| Formula | Space group | Case | Method | Remark | Result |
|---|---|---|---|---|---|
| N_i (intralayer) in free-standing monolayer 2H-MoSe$_2$ | - | - | rev-vdW-DF2 | - | most stable charge with Fermi level in mid gap 0.00 e |
| InGaZnO$_4$ (amorphous, quench rate = 270 K/ps) | - | Ga atom (bonded to 4 O; 3.16 Å from the defect) at an O vacancy holding two H (charge +2; as one H on metal and a hydroxyl; the missing O was bonded to 2 In, 1 Ga and 1 Zn; nearest metals Ga at 1.7 Å, Zn at 2.2 Å, In at 2.3 Å, In at 2.3 Å and In at 3.7 Å) | LAK on r²SCAN geometries | such values missed their lab check; a learned potential made the glass | quadrupole coupling C_Q of ⁷¹Ga -7.6 MHz |
| cyclo[C(CH3)(SiI2)CHCHCHCH] adsorbed on Sc/Si-terminated ScSi(010) (axes c < a < b) | - | - | rev-vdW-DF2 | a pose with a barely broken bond is lower; some starts fell apart, so it may be short-lived | net Bader charge on the adsorbate -0.91 e; work function change on adsorption (one adsorbate per 1.16 nm²) 0.31 eV; highest harmonic wavenumber of the adsorbate 3122 cm-1 |
| monoclinic HfO$_2$ | P2$_1$/c, #14 | C interstitial defect, charge +2, atom: Hf with 7 O at 2.02 to 2.25 Å and 1 C at 2.62 Å, 2.6 Å from the defect | r²SCAN ΔSCF | such values missed their lab check, which had only other elements; the frozen core may make Hf's shifts 10 to 20% too large | core-level Hf 4f binding-energy shift (relative to the perfect crystal) 0.80 eV; initial-state part of the Hf 4f shift (relative to the perfect crystal) 0.81 eV; final-state (screening) part of the Hf 4f shift (relative to the perfect crystal) -0.01 eV |